Calculated properties

r²SCAN+rVV10 run on Ga3Al3P4As2 (P3m1, trigonal) (remark: doubtful: it includes the strain energy of another functional's geometry) finished: ΔEf = -0.57 eV/atom